DFT results

crystal; space group; functional; remark; E_f [eV/atom]
PoTeSe4; C2; LDA; doubtful: it relaxed to a cell whose proportions differ from the given one's by over 8%; -0.03